PBEsol run on CaPd2Ge2 in I4/mmm finished: density of electronic states g(E) within roughly 0.2 eV on either side of the Fermi level = 0.522 states/eV per atom
revTPSS run on intermetallic In5Ga3 in Pmmm, No. 47 finished: density of electronic states g(E) within roughly 0.2 eV on either side of the Fermi level = 0.422 states/eV per atom
PBEsol run on CuSe2 in Pnnm, -0.8% biaxial strain in the (001) plane finished: density of electronic states g(E) within roughly 0.2 eV on either side of the Fermi level = 0.484 states/eV per atom, energy relative to the unstrained structure = 0.922 meV per atom, avg. in-plane stress (+ = tension) = -1.036 GPa
PBEsol run on intermetallic TaNbCo6 in P-6m2, No. 187 finished: density of electronic states g(E) within roughly 0.2 eV on either side of the Fermi level = 0.939 states/eV per atom
LDA run on ScGe2GaTe5 in P3m1 finished: density of electronic states g(E) within roughly 0.2 eV on either side of the Fermi level = 0.344 states/eV per atom
PBE run on intermetallic NiAgCo2 in P4/mmm, No. 123 finished: density of electronic states g(E) within roughly 0.2 eV on either side of the Fermi level = 1.408 states/eV per atom, spin polarisation of the electronic states near the Fermi level = -79.52 %, largest on-site spin moment = 1.787 Bohr magnetons, free-carrier plasma energy averaged over all directions = 6.215 eV, unscreened plasma energy in the basal plane = 6.082 eV, unscreened plasma frequency along c = 6.472 eV
PBEsol run on MoN in P63/mmc, -0.8% biaxial strain in the (0001) plane finished: density of electronic states g(E) within roughly 0.2 eV on either side of the Fermi level = 0.378 states/eV per atom, energy relative to the unstrained structure = 2.928 meV per atom, avg. in-plane stress (+ = tension) = -6.127 GPa
PBE run on hcp elemental silver, initially HCP finished: density of electronic states g(E) within roughly 0.2 eV on either side of the Fermi level = 0.288 states/eV per atom
WC run on Fe2PtCo in Pmmm finished: density of electronic states g(E) within roughly 0.2 eV on either side of the Fermi level = 1.103 states/eV per atom, ⟨v_F⟩ = 2.909 10⁵ m/s, spin polarisation of the electronic states near the Fermi level = -44.78 %, largest on-site spin moment = 2.615 Bohr magnetons
PBE run on PdNiSi2 (palladium nickel silicide) in Pmc21, No. 26, -2.4% strain along [100], no Poisson relaxation finished: density of electronic states g(E) within roughly 0.2 eV on either side of the Fermi level = 0.280 states/eV per atom
rSCAN run on TiTaWSi6 (titanium tantalum tungsten silicide) in P2, No. 3 finished: density of electronic states g(E) within roughly 0.2 eV on either side of the Fermi level = 0.318 states/eV per atom
PBE run on HgCdSTe in P4/mmm, No. 123, lattice parameters set to GeHgSTe values finished: density of electronic states g(E) within roughly 0.2 eV on either side of the Fermi level = 0.267 states/eV per atom
AM05 run on Mn2RhCoGe2 (manganese rhodium cobalt germanide) in P-6m2, No. 187 finished: density of electronic states g(E) within roughly 0.2 eV on either side of the Fermi level = 0.705 states/eV per atom, spin polarisation of the electronic states near the Fermi level = -16.55 %, largest on-site spin moment = 2.804 Bohr magnetons
LDA run on Al2AsSb in P4/mmm, No. 123, under 1 GPa pressure finished: density of electronic states g(E) within roughly 0.2 eV on either side of the Fermi level = 0.520 states/eV per atom
PBE run on Mg3Cu3As4 (magnesium copper arsenide) in P-43m, No. 215 finished: density of electronic states g(E) within roughly 0.2 eV on either side of the Fermi level = 0.508 states/eV per atom
PBE+D3(BJ) run on CdMnAsCl in P-6m2 (remark: doubtful) finished: density of electronic states g(E) within roughly 0.2 eV on either side of the Fermi level = 0.122 states/eV per atom, spin polarisation of the electronic states near the Fermi level = -18.77 %
revPBE run on intermetallic CoAg2Cu in P2/m, No. 10 finished: density of electronic states g(E) within roughly 0.2 eV on either side of the Fermi level = 0.866 states/eV per atom, ⟨v_F⟩ = 3.101 10⁵ m/s, spin polarisation of the electronic states near the Fermi level = -68.52 %, largest on-site spin moment = 1.673 Bohr magnetons
PBEsol run on aluminum in Fm-3m, No. 225 finished: density of electronic states g(E) within roughly 0.2 eV on either side of the Fermi level = 0.382 states/eV per atom, ⟨v_F⟩ = 14.79 10⁵ m/s, arithmetic mean of the Voigt and Reuss shear moduli = 35.40 GPa, E_VRH = 92.97 GPa, VRH Poisson's ratio = 0.313, polycrystalline longitudinal sound velocity = 6.857 km s⁻¹ [experiment: shear modulus = 25 GPa (approximate), Young's modulus = 71 GPa (350 K), Poisson's ratio = 0.34 (bulk), longitudinal speed of sound = 6300 m/s (typical value)]
PBEsol run on Pd2Pt2GeSi3 in Pm, No. 6, -2% (001) biaxial strain finished: density of electronic states g(E) within roughly 0.2 eV on either side of the Fermi level = 0.258 states/eV per atom, energy relative to the unstrained structure = 9.553 meV per atom, avg. in-plane stress (+ = tension) = -5.170 GPa
r2SCAN run on intermetallic Fe2Ru3Ni3 in Pmmm, No. 47, uniaxial strain ∥ [010]: -1.2% finished: density of electronic states g(E) within roughly 0.2 eV on either side of the Fermi level = 0.779 states/eV per atom, spin polarisation of the electronic states near the Fermi level = -2.91 %, largest on-site spin moment = 2.886 Bohr magnetons
MS2 run on purple plague (AuAl2) in Fm-3m, No. 225, under 4 GPa pressure finished: density of electronic states g(E) within roughly 0.2 eV on either side of the Fermi level = 0.291 states/eV per atom, ⟨v_F⟩ = 11.19 10⁵ m/s
r2SCAN run on intermetallic WMo2 in P-3m1, No. 164 finished: density of electronic states g(E) within roughly 0.2 eV on either side of the Fermi level = 0.495 states/eV per atom, ⟨v_F⟩ = 8.141 10⁵ m/s
PBEsol run on B1 scandium mononitride finished: density of electronic states g(E) within roughly 0.2 eV on either side of the Fermi level = 0.031 states/eV per atom, arithmetic mean of the Voigt and Reuss shear moduli = 166.4 GPa, E_VRH = 396.4 GPa, C11 = 429.4 GPa, C12 = 106.4 GPa, C44 = 169.7 GPa
r2SCAN run on intermetallic TiTaRu2 in P4/mmm, No. 123, ε_biax = +1% in the (001) plane, all other strains zero (remark: doubtful: the average over energy may be far from the value at the Fermi level itself, and can even change the other way) finished: density of electronic states g(E) within roughly 0.2 eV on either side of the Fermi level = 0.774 states/eV per atom